First-principles data

r²SCAN+U predicts that Ce4IrBr5 (space group C2/m, monoclinic) has a per-atom electron population of the occupied Ce(5d) states of 1.9, a barycentre of the filled part of the Ce 5d band referenced to the Fermi energy of -3.02 eV, a per-atom electron population of the occupied Ce(4f) states of 1.2, a barycentre of the filled part of the Ce 4f band referenced to the Fermi energy of -1.44 eV, a per-atom electron population of the occupied Ir(5d) states of 7.8 and a barycentre of the filled part of the Ir 5d band referenced to the Fermi energy of -3.18 eV.
r²SCAN gives Ag2AuZn (space group I4/mmm) an imaginary part of the interband dielectric function at 0.5 eV of 84, an imaginary part of the interband dielectric function at 0.75 eV of 54, an imaginary part of the interband dielectric function at 1 eV of 30, an imaginary part of the interband dielectric function at 1.25 eV of 14, an imaginary part of the interband dielectric function at 1.5 eV of 7.8 and an imaginary part of the interband dielectric function at 2 eV of 2.8.
r²SCAN+rVV10 gives Y3Se (space group P-6m2, hexagonal) an orbital-resolved DOS at EF for Y 4d (eV⁻¹ per Y atom) of 0.77 and an orbital-resolved DOS at EF for Se 4p (eV⁻¹ per Se atom) of 0.055.
r²SCAN gives Li2Au4AlSn (space group R-3m, rhombohedral) a distance between the nearest gold and aluminum atoms of 2.59 Å, a distance between the nearest lithium and gold atoms of 2.69 Å and a distance between the nearest gold and tin atoms of 2.87 Å.
r²SCAN predicts that Sc3ZnIn2 (space group P4/mmm) has an orbital-resolved DOS at EF for Sc 3d (eV⁻¹ per Sc atom) of 0.75, an orbital-resolved DOS at EF for Zn 3d (eV⁻¹ per Zn atom) of 0.010, an orbital-resolved DOS at EF for In 5s (eV⁻¹ per In atom) of 0.020 and an orbital-resolved DOS at EF for In 5p (eV⁻¹ per In atom) of 0.14.
r²SCAN predicts that La2GdSbO7 (space group Imma, orthorhombic) has a magnetization M of 0.00 Bohr magnetons per atom.
r²SCAN gives Ba2PdCuAl6 (space group R-3m, rhombohedral) a calculated energy gap of 0.00 eV.
r²SCAN gives Ca2MgSi2O7 (space group P21/c) an average Bader charge of Ca of 1.65 e, an average Bader charge of Mg of 1.75 e, an average Bader charge of Si of 3.30 e and an average Bader charge of O of -1.66 e.